At the r2SCAN+rVV10 level, NaTl-type LiGa(111) on top of pyroxene-type BiGaO₃(001) (remark: this method failed a lab check: work of separation) shows a separation work of 1.39 J/m^2.
At the r2SCAN+rVV10 level, double-layer NbSe₃ (remark: this method failed a lab check: work of separation) shows an interfacial work of separation of 0.428 J/m^2.